PBEsol gives a (001) slab of β-LiSn (4.3 Å slab) a density of states within about 0.2 eV of the Fermi level of 0.559 states/eV per atom.

PBEsol gives a (101̄0) slab of tungsten molybdenum carbide WMoC [P3̄m1] (5.3 Å slab) a density of states within about 0.2 eV of the Fermi level of 0.865 states/eV per atom.

rev-vdW-DF2 predicts that the (001) surface of CuPSe [Pnma] (10.7 Å film) has a density of states within about 0.2 eV of the Fermi level of 0.500 states/eV per atom.

LDA predicts that Ga₃AlPSb₃ [P3m1] has a density of states within about 0.2 eV of the Fermi level of 0.027 states/eV per atom.

PBEsol predicts that a (101) slab of vanadium oxide VO₂ [I4/m] (8.1 Å slab) has a density of states within about 0.2 eV of the Fermi level of 0.413 states/eV per atom, a spin polarisation near the Fermi level of 81.70 % and a largest spin moment on one atom of 1.125 μB.

LDA gives a (112̄0) slab of titanium molybdenum carbide TiMoC [R3m] (7.5 Å slab) (remark: doubtful: the cells may differ in a second way, such as a distortion that only some of them made, so their differences needn't come from the stated change) a density of states within about 0.2 eV of the Fermi level of 0.859 states/eV per atom.

HSE12s gives the (110) surface of AuCu2Zn [Pmm2] (4.3 Å film) (remark: doubtful) a density of states within about 0.2 eV of the Fermi level of 0.253 states/eV per atom.

HSE03 gives a (100) slab of barium iridium oxide Ba₂IrO₄ [I4/mmm] (4.0 Å slab) a density of states within about 0.2 eV of the Fermi level of 0.334 states/eV per atom.